First-principles data

amorphous Y-doped Al2O3 (23 cation % Y) by r2SCAN+rVV10 (remark: a learned potential made the glass) -> dielectric constant (electronic part) 3.04, static dielectric constant (electronic + ionic) 11.0
amorphous silicon boron sodium oxide (Si0.51B0.27Na0.22O1.535) by r2SCAN+rVV10 (remark: a learned potential made the glass) -> dielectric constant (electronic part) 2.20, static dielectric constant (electronic + ionic) 5.02
amorphous In34.4O58.6Zn7 by r2SCAN+rVV10 (remark: a learned potential made the glass) -> dielectric constant (electronic part) 4.60, static dielectric constant (electronic + ionic) 16.3
amorphous aluminum silicon potassium oxide (Al0.51Si0.39K0.1O1.595) by r2SCAN+rVV10 (remark: a learned potential made the glass) -> dielectric constant (electronic part) 2.37, static dielectric constant (electronic + ionic) 6.26
amorphous tantalum bismuth titanium oxide (Ta0.5Bi0.34Ti0.16O2.08) by r2SCAN+rVV10 (remark: a learned potential made the glass) -> dielectric constant (electronic part) 4.90, static dielectric constant (electronic + ionic) 30.4
amorphous AlSiON (23.2 at.% Al, 18.3 at.% Si, 32.8 at.% O and 25.7 at.% N) by r2SCAN+rVV10 (remark: a learned potential made the glass) -> dielectric constant (electronic part) 3.29, static dielectric constant (electronic + ionic) 8.21
amorphous Al38La31Hf24Zr7 oxide by r2SCAN+rVV10 (remark: a learned potential made the glass) -> dielectric constant (electronic part) 3.86, static dielectric constant (electronic + ionic) 18.7
amorphous SiBON (39.2 at.% Si, 2.5 at.% B, 10.5 at.% O and 47.8 at.% N) by r2SCAN+rVV10 (remark: a learned potential made the glass) -> dielectric constant (electronic part) 3.79, static dielectric constant (electronic + ionic) 7.74
amorphous B0.705N0.295:H (22 at.% H, mass density 2.413 g cm⁻³) by r2SCAN+rVV10 (remark: a learned potential made the glass) -> dielectric constant (electronic part) 7.02, static dielectric constant (electronic + ionic) 10.2
amorphous Se-Si-S-Ge (20 at.% Si, 16 at.% S and 14 at.% Ge, balance Se) by r2SCAN+rVV10 (remark: a learned potential made the glass) -> dielectric constant (electronic part) 4.86, static dielectric constant (electronic + ionic) 6.86
amorphous Al73Nb27 oxide by r2SCAN+rVV10 (remark: a learned potential made the glass) -> dielectric constant (electronic part) 3.49, static dielectric constant (electronic + ionic) 12.7
amorphous Si-doped SnO2 (24 cation % Si) by r2SCAN+rVV10 (remark: a learned potential made the glass) -> dielectric constant (electronic part) 3.67, static dielectric constant (electronic + ionic) 11.8
amorphous SiLaBON (27 at.% Si, 6.8 at.% La, 4.2 at.% B, 45.3 at.% O and 16.8 at.% N) by r2SCAN+rVV10 (remark: a learned potential made the glass) -> dielectric constant (electronic part) 3.01, static dielectric constant (electronic + ionic) 8.80
amorphous SiCaON (31.1 at.% Si, 8.3 at.% Ca, 41.3 at.% O and 19.4 at.% N) by r2SCAN+rVV10 (remark: a learned potential made the glass) -> dielectric constant (electronic part) 2.96, static dielectric constant (electronic + ionic) 7.64
amorphous Hf42Nb35La18Si5 oxide by r2SCAN+rVV10 (remark: a learned potential made the glass) -> dielectric constant (electronic part) 4.29, static dielectric constant (electronic + ionic) 21.1
amorphous tantalum hafnium oxide (Ta0.74Hf0.26O2.37) by r2SCAN+rVV10 (remark: a learned potential made the glass) -> dielectric constant (electronic part) 4.32, static dielectric constant (electronic + ionic) 19.4
amorphous zirconium bismuth titanium oxide (Zr0.5Bi0.3Ti0.2O1.85) by r2SCAN+rVV10 (remark: a learned potential made the glass) -> dielectric constant (electronic part) 4.85, static dielectric constant (electronic + ionic) 26.3
amorphous hafnium zirconium barium oxide (Hf0.46Zr0.29Ba0.25O1.75) by r2SCAN+rVV10 (remark: a learned potential made the glass) -> dielectric constant (electronic part) 3.96, static dielectric constant (electronic + ionic) 18.5
amorphous Al61Mg17B14Si8 oxynitride with 12% N by r2SCAN+rVV10 (remark: a learned potential made the glass) -> dielectric constant (electronic part) 2.85, static dielectric constant (electronic + ionic) 7.83
amorphous boron lithium aluminum oxide (B0.57Li0.35Al0.08O1.15) by r2SCAN+rVV10 (remark: a learned potential made the glass) -> dielectric constant (electronic part) 2.38, static dielectric constant (electronic + ionic) 5.77
amorphous Te-Ge-Se (26 at.% Ge and 7 at.% Se, balance Te) by r2SCAN+rVV10 (remark: a learned potential made the glass) -> dielectric constant (electronic part) 17.1, static dielectric constant (electronic + ionic) 28.5
amorphous Zn70Zr22In8 oxide by r2SCAN+rVV10 (remark: a learned potential made the glass) -> dielectric constant (electronic part) 4.26, static dielectric constant (electronic + ionic) 16.8
amorphous Se-Ge-In (46 at.% Ge and 6 at.% In, balance Se) by r2SCAN+rVV10 (remark: a learned potential made the glass) -> dielectric constant (electronic part) 12.7, static dielectric constant (electronic + ionic) 23.1
amorphous Se-As-Sb-Te (29 at.% As, 22 at.% Sb and 19 at.% Te, balance Se) by r2SCAN+rVV10 (remark: a learned potential made the glass) -> dielectric constant (electronic part) 13.5, static dielectric constant (electronic + ionic) 24.6
amorphous tin zinc magnesium gallium oxide (Sn0.31Zn0.3Mg0.24Ga0.15O1.385) by r2SCAN+rVV10 (remark: a learned potential made the glass) -> dielectric constant (electronic part) 3.85, static dielectric constant (electronic + ionic) 13.8
amorphous SiYON (29.2 at.% Si, 10.8 at.% Y, 31.2 at.% O and 28.8 at.% N) by r2SCAN+rVV10 (remark: a learned potential made the glass) -> dielectric constant (electronic part) 3.68, static dielectric constant (electronic + ionic) 10.7
amorphous S-Se-Ge-As (31 at.% Se, 19 at.% Ge and 17 at.% As, balance S) by r2SCAN+rVV10 (remark: a learned potential made the glass) -> dielectric constant (electronic part) 5.75, static dielectric constant (electronic + ionic) 8.79
amorphous HZO (Hf:Zr = 54:46) by r2SCAN+rVV10 (remark: a learned potential made the glass) -> dielectric constant (electronic part) 4.54, static dielectric constant (electronic + ionic) 21.5
a-Si-Y-Al-O (cation ratio Si:Y:Al = 72:18:10) by r2SCAN+rVV10 (remark: a learned potential made the glass) -> dielectric constant (electronic part) 2.51, static dielectric constant (electronic + ionic) 6.19
amorphous aluminum silicon zirconium oxide (Al0.59Si0.26Zr0.15O1.705) by r2SCAN+rVV10 (remark: a learned potential made the glass) -> dielectric constant (electronic part) 2.93, static dielectric constant (electronic + ionic) 8.68
amorphous ZrHfSiON (19.8 at.% Zr, 11.9 at.% Hf, 5.6 at.% Si, 38.9 at.% O and 23.8 at.% N) by r2SCAN+rVV10 (remark: a learned potential made the glass) -> dielectric constant (electronic part) 5.52, static dielectric constant (electronic + ionic) 23.1
amorphous tantalum barium oxide (Ta0.6Ba0.4O1.9) by r2SCAN+rVV10 (remark: a learned potential made the glass) -> dielectric constant (electronic part) 3.57, static dielectric constant (electronic + ionic) 14.7